DFT results

crystal	symmetry	system	method	surface formation energy of the most stable termination of the (001) facet at the upper limit of the nitrogen chemical potential [J m-2]	Φ of the (001) surface (lowest-energy termination, N-rich limit) [eV]
trigonal TiTaN	P-3m1, No. 164	face: (0 0 1), rich: N	r2SCAN	2.65	4.77